Computed values

Task: estimate the GGA-PBE result for rutile HfO2 [#136] (+1% biaxial strain in the (001) plane).
Answer: static dielectric constant κ 30.0
Measurements on HfO2 (phase not stated) find a static permittivity of 25 (gate dielectric).

Task: estimate the GGA-PBEsol result for high-temperature clinoenstatite (MgSiO3) (+1% uniaxial strain along [010]).
Answer: longest Mg bond length in the first coordination shell 2.306 angstrom and average lateral strain -0.262 %

Task: estimate the GGA-PBEsol result for RuCoAl [Cmcm].
Answer: density of electronic states g(E) within roughly 0.2 eV on either side of the Fermi level 0.942 states/eV per atom, spin polarisation near the Fermi level -15.97 % and maximum spin magnetic moment on a single atom 1.494 Bohr magnetons

Task: estimate the PW91 result for PbFeO2 [#123].
Answer: formation energy -0.61 eV per atom